Calculated properties

An O atom (bonded to 3 Ga; 2.76 Å from the defect) at an O vacancy with two H 4.2 and 7.2 Å away (charge +2; as one H on metal and a hydroxyl; the missing O was bonded to 3 Ga; the metals nearest to the vacant site are Ga at 1.9 Å, Ga at 2.2 Å, Ga at 2.3 Å, Ga at 3.0 Å and Ga at 3.0 Å) in amorphous In-Ga oxide (In:Ga = 1:5) was studied in r²SCAN (remark: not checked against measurements; a learned potential made the glass; without the cell's charged background, about 0.2 eV higher per unit of positive charge; with the core hole its sign may differ), where its ΔE_B(O 1s, initial state) with respect to the pristine-film O average equals 0.16 eV and its initial-state contribution to the O 1s binding energy shift, referenced to the same atom with no defect present equals 0.21 eV. Within r²SCAN, an O atom (bonded to 3 In and 1 Zn; to 2 In and 1 Zn without the defect; 2.63 Å from the defect) at interstitial H (charge -1; as H on metal; nearest metals Zn at 1.7 Å, Zn at 1.8 Å, Ga at 3.1 Å, Zn at 3.1 Å and Ga at 3.2 Å) in amorphous 3:2:1 indium-gallium-zinc oxide (remark: not checked against measurements; a learned potential made the glass; usually not the lowest form at this charge; without the cell's charged background, about 0.2 eV higher per unit of positive charge; with the core hole its sign may differ) is found to have a ΔE_B(O 1s, initial state) with respect to the pristine-film O average of -0.34 eV and an initial-state contribution to the O 1s binding energy shift, referenced to the same atom with no defect present of -0.26 eV. An O atom (bonded to 3 In; to 4 In without the defect; 3.63 Å from the defect) at interstitial H (charge +1; as a hydroxyl; nearest metals In at 2.4 Å, In at 2.7 Å, In at 2.7 Å, In at 2.8 Å and In at 2.8 Å) in In2O3 with an amorphous structure was studied in r²SCAN (remark: not checked against measurements; a learned potential made the glass; without the cell's charged background, about 0.2 eV higher per unit of positive charge; with the core hole its sign may differ), where its ΔE_B(O 1s, initial state) with respect to the pristine-film O average equals 0.03 eV and its initial-state contribution to the O 1s binding energy shift, referenced to the same atom with no defect present equals 0.02 eV. An O atom (bonded to 2 In and 1 Ga; 3.42 Å from the defect) at an O vacancy (charge +2; the missing O was bonded to 2 In, 1 Ga and 1 Zn; nearest metals In at 2.1 Å, Ga at 2.4 Å, In at 2.7 Å, Zn at 2.7 Å and In at 3.5 Å) in amorphous 2:1:1 indium-gallium-zinc oxide was studied in r²SCAN (remark: not checked against measurements; a learned potential made the glass; without the cell's charged background, about 0.2 eV higher per unit of positive charge; with the core hole its sign may differ), where its ΔE_B(O 1s, initial state) with respect to the pristine-film O average equals 0.21 eV and its initial-state contribution to the O 1s binding energy shift, referenced to the same atom with no defect present equals 0.48 eV. Within r²SCAN, an O atom (neighbours In at 2.06 Å (which has 5 O), Zn at 2.10 Å (4 O), Zn at 2.15 Å (5 O), In at 2.29 Å (5 O); 2.8 Å from the defect) at an O vacancy (charge +2; the missing O was bonded to 2 In and 1 Zn; nearest metals Zn at 2.3 Å, In at 2.5 Å, In at 2.9 Å, Zn at 3.2 Å and In at 3.2 Å) in a-InZnO (In:Zn = 5:1) (remark: not checked against measurements; a learned potential made the glass; without the cell's charged background, about 0.2 eV higher per unit of positive charge; with the core hole its sign may differ) is found to have a ΔE_B(O 1s, initial state) with respect to the pristine-film O average of 0.36 eV and an initial-state contribution to the O 1s binding energy shift, referenced to the same atom with no defect present of 0.68 eV. Within r²SCAN, an O atom (neighbours Zn at 1.99 Å (which has 3 O), Zn at 2.06 Å (4 O), In at 2.12 Å (5 O), In at 2.19 Å (6 O); 2.0 Å from the defect) at an O vacancy (charge 0; the missing O was bonded to 3 In and 1 Zn; nearest metals In at 1.8 Å, In at 2.0 Å, Zn at 2.5 Å, In at 2.7 Å and In at 3.5 Å) in a-InZnO (In:Zn = 1:3) (remark: not checked against measurements; a learned potential made the glass; it may ionize in a larger cell; with the core hole its sign may differ) is found to have a ΔE_B(O 1s, initial state) with respect to the pristine-film O average of 0.28 eV and an initial-state contribution to the O 1s binding energy shift, referenced to the same atom with no defect present of 0.53 eV. An O atom (bonded to 2 Ga and 1 Zn; to 3 Ga and 1 Zn without the defect; 3.01 Å from the defect) at interstitial H (charge +1; as a hydroxyl; nearest metals Zn at 2.4 Å, Zn at 2.5 Å, Ga at 2.6 Å, Zn at 2.7 Å and Ga at 3.0 Å) in a-GaZnO (Ga:Zn = 2:1) was studied in r²SCAN (remark: not checked against measurements; a learned potential made the glass; includes a lasting rearrangement of the glass; without the cell's charged background, about 0.2 eV higher per unit of positive charge; with the core hole its sign may differ), where its ΔE_B(O 1s, initial state) with respect to the pristine-film O average equals -0.04 eV and its initial-state contribution to the O 1s binding energy shift, referenced to the same atom with no defect present equals -0.48 eV. Within r²SCAN, an O atom (bonded to 3 Ga; 2.69 Å from the defect) (the higher in shift of 2 such) at an O vacancy (charge +2; the missing O was bonded to 3 Ga; nearest metals Ga at 1.9 Å, Ga at 2.4 Å, Ga at 2.7 Å, Ga at 3.0 Å and Ga at 3.2 Å) in Ga2O3 with an amorphous structure (remark: not checked against measurements; a learned potential made the glass; without the cell's charged background, about 0.2 eV higher per unit of positive charge; with the core hole its sign may differ) is found to have a ΔE_B(O 1s, initial state) with respect to the pristine-film O average of 0.63 eV and an initial-state contribution to the O 1s binding energy shift, referenced to the same atom with no defect present of 0.32 eV. An O atom (bonded to 2 In and 2 Ga; 2.81 Å from the defect) at an O vacancy (charge 0; the missing O was bonded to 2 In and 1 Ga; nearest metals Ga at 1.5 Å, In at 1.8 Å, In at 2.3 Å, Ga at 3.4 Å and Ga at 3.4 Å) in a-InGaO (In:Ga = 1:2) was studied in r²SCAN (remark: not checked against measurements; a learned potential made the glass; with the core hole its sign may differ), where its ΔE_B(O 1s, initial state) with respect to the pristine-film O average equals 0.26 eV and its initial-state contribution to the O 1s binding energy shift, referenced to the same atom with no defect present equals 0.11 eV. An O atom (bonded to 2 In and 1 Ga; 3.39 Å from the defect) at an O vacancy (charge 0; the missing O was bonded to 2 In and 1 Ga; nearest metals Ga at 1.4 Å, In at 2.0 Å, In at 2.0 Å, Ga at 3.1 Å and Zn at 3.1 Å) in low-density a-InGaZnO4 model with ρ = 4.75 g·cm⁻³ was studied in r²SCAN (remark: not checked against measurements; a learned potential made the glass; with the core hole its sign may differ), where its ΔE_B(O 1s, initial state) with respect to the pristine-film O average equals -0.51 eV and its initial-state contribution to the O 1s binding energy shift, referenced to the same atom with no defect present equals -0.03 eV. Within r²SCAN, an O atom (bonded to 2 Ga and 1 Zn; to 3 Ga and 1 Zn without the defect; 3.80 Å from the defect) at an O vacancy holding two H (charge 0; as two H on metals; the missing O was bonded to 3 Ga; nearest metals Ga at 1.9 Å, Ga at 2.1 Å, Ga at 2.6 Å, Ga at 3.0 Å and Ga at 3.4 Å) in a-GaZnO (Ga:Zn = 5:1) (remark: not checked against measurements; a learned potential made the glass; with the core hole its sign may differ) is found to have a ΔE_B(O 1s, initial state) with respect to the pristine-film O average of 0.24 eV and an initial-state contribution to the O 1s binding energy shift, referenced to the same atom with no defect present of -0.13 eV. Within r²SCAN, an O atom (neighbours Ga at 1.93 Å (which has 4 O), In at 2.10 Å (6 O), In at 2.17 Å (6 O), In at 2.34 Å (7 O)) in a-InGaO (In:Ga = 2:1) (defect-free, melt-quenched sample 4) (remark: not checked against measurements; a learned potential made the glass) is found to have a ΔE_B(O 1s, initial state) with respect to the pristine-film O average of 0.07 eV. An O atom (bonded to 1 In, 1 Ga and 2 Zn; to 1 In, 1 Ga and 1 Zn without the defect; 3.96 Å from the defect) at interstitial H (charge +1; as a hydroxyl; nearest metals Ga at 2.3 Å, In at 2.6 Å, In at 2.7 Å, In at 2.9 Å and In at 2.9 Å) in amorphous 2:3:1 indium-gallium-zinc oxide was studied in r²SCAN (remark: not checked against measurements; a learned potential made the glass; without the cell's charged background, about 0.2 eV higher per unit of positive charge; with the core hole its sign may differ), where its ΔE_B(O 1s, initial state) with respect to the pristine-film O average equals 0.16 eV and its initial-state contribution to the O 1s binding energy shift, referenced to the same atom with no defect present equals -0.10 eV. Within r²SCAN, an O atom (bonded to 1 Ga and 2 Zn; 3.02 Å from the defect) at an O vacancy with one H 3.6 Å away (charge -1; as H on metal; the missing O was bonded to 3 In and 1 Ga; the metals nearest to the vacant site are Zn at 1.5 Å, Ga at 1.6 Å, In at 2.5 Å, Zn at 2.8 Å and Zn at 3.5 Å) in amorphous In-Ga-Zn oxide (In:Ga:Zn = 3:1:2) (remark: not checked against measurements; a learned potential made the glass; it may ionize in a larger cell; metals trap two of the electrons, and in HSE06 such forms are almost never as stable as charge +1; without the cell's charged background, about 0.2 eV higher per unit of positive charge; with the core hole its sign may differ) is found to have a ΔE_B(O 1s, initial state) with respect to the pristine-film O average of -0.23 eV and an initial-state contribution to the O 1s binding energy shift, referenced to the same atom with no defect present of 0.15 eV. An O atom (bonded to 2 Ga and 1 Zn; 2.66 Å from the defect) at interstitial H (charge -1; as a hydroxyl; nearest metals Ga at 2.5 Å, Zn at 2.7 Å, Ga at 2.8 Å, Zn at 2.9 Å and In at 2.9 Å) in amorphous 1:3:6 indium-gallium-zinc oxide was studied in r²SCAN (remark: not checked against measurements; a learned potential made the glass; metals trap two of the electrons, and in HSE06 such forms are almost never as stable as charge +1; includes a lasting rearrangement of the glass; without the cell's charged background, about 0.2 eV higher per unit of positive charge; with the core hole its sign may differ), where its ΔE_B(O 1s, initial state) with respect to the pristine-film O average equals 0.11 eV and its initial-state contribution to the O 1s binding energy shift, referenced to the same atom with no defect present equals 0.37 eV. An O atom (neighbours Ga at 1.76 Å (which has 3 O), Zn at 1.97 Å (4 O), Zn at 2.02 Å (5 O); 2.72 Å from the defect) at an O vacancy holding one H (charge +1; as H on metal; the missing O was bonded to 2 Ga and 1 Zn; nearest metals Ga at 1.7 Å, Zn at 2.1 Å, Ga at 2.4 Å, Zn at 3.5 Å and Zn at 3.6 Å) in amorphous 1:1:2 indium-gallium-zinc oxide was studied in r²SCAN (remark: not checked against measurements; a learned potential made the glass; without the cell's charged background, about 0.2 eV higher per unit of positive charge; with the core hole its sign may differ), where its ΔE_B(O 1s, initial state) with respect to the pristine-film O average equals 0.10 eV and its initial-state contribution to the O 1s binding energy shift, referenced to the same atom with no defect present equals 0.83 eV. An O atom (bonded to 4 Zn; 3.34 Å from the defect) at an O vacancy holding two H (charge 0; as two H on metals; the missing O was bonded to 4 Zn; nearest metals Zn at 1.6 Å, Zn at 2.1 Å, Zn at 2.1 Å, Zn at 2.7 Å and Zn at 3.5 Å) in a-GaZnO (Ga:Zn = 1:5) was studied in r²SCAN (remark: not checked against measurements; a learned potential made the glass; includes a lasting rearrangement of the glass; with the core hole its sign may differ), where its ΔE_B(O 1s, initial state) with respect to the pristine-film O average equals 0.16 eV and its initial-state contribution to the O 1s binding energy shift, referenced to the same atom with no defect present equals 0.11 eV. An O atom (bonded to 3 In; 3.08 Å from the defect) at interstitial H (charge +1; as a hydroxyl; nearest metals In at 2.5 Å, In at 2.6 Å, In at 2.6 Å, In at 2.7 Å and In at 3.2 Å) in amorphous In-Ga-Zn oxide (In:Ga:Zn = 10:1:1) was studied in r²SCAN (remark: not checked against measurements; a learned potential made the glass; without the cell's charged background, about 0.2 eV higher per unit of positive charge; with the core hole its sign may differ), where its ΔE_B(O 1s, initial state) with respect to the pristine-film O average equals -0.17 eV and its initial-state contribution to the O 1s binding energy shift, referenced to the same atom with no defect present equals 0.10 eV. An O atom (bonded to 3 In and 1 Zn; 3.99 Å from the defect) at interstitial H (charge -1; as a hydroxyl; nearest metals In at 2.4 Å, Ga at 2.5 Å, In at 2.5 Å, In at 2.6 Å and Zn at 2.7 Å) in amorphous 4:1:1 indium-gallium-zinc oxide was studied in r²SCAN (remark: not checked against measurements; a learned potential made the glass; it may ionize in a larger cell; metals trap two of the electrons, and in HSE06 such forms are almost never as stable as charge +1; includes a lasting rearrangement of the glass; without the cell's charged background, about 0.2 eV higher per unit of positive charge; with the core hole its sign may differ), where its ΔE_B(O 1s, initial state) with respect to the pristine-film O average equals 0.78 eV and its initial-state contribution to the O 1s binding energy shift, referenced to the same atom with no defect present equals 0.16 eV. An O atom (bonded to 1 In and 2 Ga; 1.92 Å from the defect) at an O vacancy with one H 2.5 Å away (charge +1; as H on metal; the missing O was bonded to 3 Ga; the metals nearest to the vacant site are Ga at 1.8 Å, Ga at 2.2 Å, Ga at 2.3 Å, Zn at 2.8 Å and Ga at 3.1 Å) in amorphous 1:4:1 indium-gallium-zinc oxide was studied in r²SCAN (remark: not checked against measurements; a learned potential made the glass; without the cell's charged background, about 0.2 eV higher per unit of positive charge; with the core hole its sign may differ), where its ΔE_B(O 1s, initial state) with respect to the pristine-film O average equals -0.04 eV and its initial-state contribution to the O 1s binding energy shift, referenced to the same atom with no defect present equals 0.15 eV. An O atom (bonded to 2 In and 2 Zn; 3.38 Å from the defect) at an O vacancy (charge +2; the missing O was bonded to 4 Zn; nearest metals Zn at 2.0 Å, Zn at 2.1 Å, Zn at 2.3 Å, Zn at 2.5 Å and Zn at 3.5 Å) in a-InZnO (In:Zn = 1:2) was studied in r²SCAN (remark: not checked against measurements; a learned potential made the glass; includes a lasting rearrangement of the glass; without the cell's charged background, about 0.2 eV higher per unit of positive charge; with the core hole its sign may differ), where its ΔE_B(O 1s, initial state) with respect to the pristine-film O average equals 0.42 eV and its initial-state contribution to the O 1s binding energy shift, referenced to the same atom with no defect present equals 0.25 eV. Within r²SCAN, an O atom (bonded to 2 In, 1 Ga and 1 Zn; 3.51 Å from the defect) at an O vacancy (charge 0; the missing O was bonded to 2 In and 2 Zn; nearest metals Zn at 1.5 Å, In at 1.9 Å, In at 2.3 Å, Zn at 2.3 Å and Zn at 3.5 Å) in amorphous 3:1:1 indium-gallium-zinc oxide (remark: not checked against measurements; a learned potential made the glass; it may ionize in a larger cell; with the core hole its sign may differ) is found to have a ΔE_B(O 1s, initial state) with respect to the pristine-film O average of 0.47 eV and an initial-state contribution to the O 1s binding energy shift, referenced to the same atom with no defect present of -0.01 eV. Within r²SCAN, an O atom (bonded to 1 In and 2 Ga; 3.46 Å from the defect) at an O vacancy (charge +2; the missing O was bonded to 2 In and 1 Zn; nearest metals In at 2.3 Å, In at 2.5 Å, Zn at 2.8 Å, Ga at 2.9 Å and Ga at 3.0 Å) in amorphous In-Ga-Zn oxide (In:Ga:Zn = 2:1:3) (remark: not checked against measurements; a learned potential made the glass; without the cell's charged background, about 0.2 eV higher per unit of positive charge; with the core hole its sign may differ) is found to have a ΔE_B(O 1s, initial state) with respect to the pristine-film O average of 0.39 eV and an initial-state contribution to the O 1s binding energy shift, referenced to the same atom with no defect present of -0.07 eV. An O atom (bonded to 1 Ga and 2 Zn; 2.77 Å from the defect) at an O vacancy with one H 2.6 Å away (charge -1; as H on metal; the missing O was bonded to 2 In and 2 Zn; the metals nearest to the vacant site are In at 1.6 Å, In at 1.9 Å, Zn at 2.6 Å, Zn at 2.7 Å and Zn at 2.9 Å) in amorphous 5:1:6 indium-gallium-zinc oxide was studied in r²SCAN (remark: not checked against measurements; a learned potential made the glass; it may ionize in a larger cell; metals trap two of the electrons, and in HSE06 such forms are almost never as stable as charge +1; without the cell's charged background, about 0.2 eV higher per unit of positive charge; with the core hole its sign may differ), where its ΔE_B(O 1s, initial state) with respect to the pristine-film O average equals -0.87 eV and its initial-state contribution to the O 1s binding energy shift, referenced to the same atom with no defect present equals -0.23 eV.